Simulation summary

Ga3AlP3Sb in Amm2 by PET-MAD-S 1.6 (machine-learned potential) => lowest zone-centre optic mode frequency (negative when imaginary) 56.56 1/cm
LaLuO3 (lanthanum lutetium oxide) in P3m1, biaxial ε_∥ = +0.5%, (0001) plane by GGA-PBE => lattice strain perpendicular to the (0001) planes -0.614 %